cluster of 4 Fe atoms on Si(111) with each top Si atom bonded to one CH3, most stable horizontal arrangement by r2SCAN+rVV10 (remark: may include a change of the surface itself; an atom lies within the surface; the lowest form lies wholly beneath the top layer; the flat form isn't level) -> shortest Fe-Fe distance within the cluster 2.56 Å, shortest distance to a surface Si atom 2.32 Å, net Hirshfeld spin moment on the cluster 0.0 μB, adhesion energy against the free cluster frozen in this shape (positive if bound) 9.26 eV
Fe_3 cluster on α-cristobalite SiO2(101) (2.4 OSiMe3/nm², 2.4 OH/nm²), most stable horizontal arrangement by r2SCAN+rVV10 (remark: may include a change of the surface itself; an atom lies within the surface) -> shortest Fe-Fe distance within the cluster 2.22 Å, shortest distance to a surface H atom 2.01 Å, net Bader charge on the cluster 0.44 e, net Hirshfeld spin moment on the cluster 8.2 μB, adhesion energy against the free cluster frozen in this shape (positive if bound) 1.13 eV
Fe_6 cluster supported on a MoSe2 monolayer, most stable horizontal arrangement by r2SCAN+rVV10 (remark: the flat form isn't level) -> shortest Fe-Fe distance within the cluster 2.24 Å, shortest distance to a surface Se atom 2.37 Å, net Bader charge on the cluster 1.38 e, net Hirshfeld spin moment on the cluster 19.6 μB, adhesion energy against the free cluster frozen in this shape (positive if bound) 3.91 eV